Calculated properties

NbIr in #10 | DFT-r2SCAN | average of the 12 shortest interatomic distances from the Ir site 2.822 Å
IrAl3 in #13 | DFT-r2SCAN | average of the 12 shortest interatomic distances from the Ir site 2.739 Å